DFT results

When Mn2SbBr (space group R3m, No. 160) is calculated with MACE-MPA-0 (machine-learned potential) (remark: doubtful: it includes the strain energy of another functional's geometry), the E_form is 0.10 eV per atom. When a 2D sheet of InSbSeTe2 (strained +6% along both in-plane axes) is calculated with r²SCAN, the conduction-band effective mass is 0.16 m_e. When Sn2Al2Ba3 (space group Immm, No. 71) (+2.4% biaxial strain parallel to (001), zero out-of-plane strain) is calculated with r²SCAN, the density of states within about 0.2 eV of the Fermi energy is 0.320 states/eV per atom, the strain-induced change in total energy is 9.650 meV/atom and the average of the two in-plane principal stresses (tension taken as positive) is 1.818 GPa. We ran PBEsol on Al5Sb4As (space group R3m, No. 160) and found that its atomic volume is 28.0 Å^3/atom. We ran PBEsol on Zr2PbBaO6 (space group I4mm, No. 107) (ε_[100] = +0.5%, uniaxial) and found that its length of lattice vector c is 8.411 Å, its mass density is 7.063 g/cc, its mean nearest-neighbour (NN) spacing is 2.185 Å, its minimum first-shell distance around Ba is 2.866 Å, its longest Ba–neighbour distance in the first coordination sphere is 3.072 Å and its mean strain normal to the load axis is -0.141 %. We ran PBEsol on MgZnO2 (space group Cm) (Cm order with 56% unlike pairs) and found that its E_form is -2.10 eV per atom. When PrBiSe2Cl2 (space group P4mm) is calculated with PBE+D3(BJ), the mass density is 6.600 g/cc, the mean nearest-neighbour (NN) spacing is 2.824 Å, the unit-cell edge length a is 4.309 Å, the length of lattice vector c is 7.844 Å and the average distance from the Se site to the atoms in its nearest-neighbour shell is 3.042 Å. We ran r²SCAN on SnGeSiO6 (space group P2, No. 3) (remark: doubtful) and found that its orientationally averaged effective hole mass (harmonic average) is 2.753 m_e.